Simulation summary

MgSc2Ti (P4/mmm); DFT-r2SCAN; lowest zone-center optical phonon frequency (negative if imaginary): 151.5 cm⁻¹
hexagonal cadmium(II) selenide, (10-10) biaxial strain, ε = +1%; HSEsol; lowest zone-center optical phonon frequency (negative if imaginary): 36.62 cm⁻¹